formula, space group, case, functional, mean outward shift of the defect site's first shell of neighbours [Å], largest shift of a host atom [Å]
SSe₃Sn₂, #156, "neutral vacant Se site (VSe) (site 1 of 3), 24-site supercell", PBE+D3(BJ), 0.018, 0.619